[r2SCAN+D3(BJ)] Ba2Li2PAs [P-6m2] (remark: doubtful): m_e* = 0.41 m₀
[SG4] MoTi [I4/mmm], in the unit cell of TiNb: DOS near E_F (about ±0.2 eV) = 1.478 states/eV per atom
[DFT-r2SCAN] Al2Au2SeS3 [Cm]: m_e* = 0.49 m₀
[DFT-r2SCAN] lanthanum ditelluride [C2/m], -0.75% [100] uniaxial strain (remark: doubtful): ⟨ε_∞⟩ = 11.19, direction-averaged n(0) = 3.345